Computed values

| Formula | Case | Functional | Remark | Result |
|---|---|---|---|---|
| NH2/NH-terminated β-Si3N4(0001) with 6.0 NH2 nm⁻² and 6.0 NH nm⁻² | surface N atom (bonded to 2 H and Si, and to Ti of the adsorbate; donating an H bond to N; level with the adsorbate-free surface's top heavy atom) beside intact adsorbed Ti(OMe)4, coverage 0.67 per nm² | r2SCAN ΔSCF on r2SCAN+rVV10 geometries | its lab check passed, but had no case like this | core-level N 1s binding energy (from the vacuum level of the adsorbate-free surface, calibrated to one measured line) 402.34 eV; core-level N 1s binding-energy shift (relative to the substrate's own line) 1.92 eV; initial-state part of the N 1s shift (relative to the substrate's own line) 1.24 eV; final-state (screening) part of the N 1s shift (relative to the substrate's own line) 0.68 eV |
| dehydrated a-SiO2 (strained, exposed Si sites, 1.4 free OH nm⁻²) | N atom (bonded to 2 C and Ta; one of 3 alike) of intact adsorbed Ta(NMe2)5, coverage 0.69 per nm² | PBEsol ΔSCF on r2SCAN+rVV10 geometries | its lab check passed, but had no case like this; one small patch, and a learned potential made the glass; the surface is metastable, as it has a lower form; at best metastable, as a reacted form is lower | core-level N 1s binding energy (from the vacuum level of the adsorbate-free surface, calibrated to one measured line) 404.49 eV |
| bare (10-10) face of AlN | surface N atom (bonded to 4 Al; 0.1 Å below the adsorbate-free surface's top heavy atom) beside reacted F2 (split into 2 × F (on Al)), coverage 1.08 per nm² | HSE06 ΔSCF on r2SCAN+rVV10 geometries | its lab check passed, but had no case like this; other products may be lower | core-level N 1s binding energy (from the vacuum level of the adsorbate-free surface, calibrated to one measured line) 401.05 eV; core-level N 1s binding-energy shift (relative to the substrate's own line) -0.07 eV |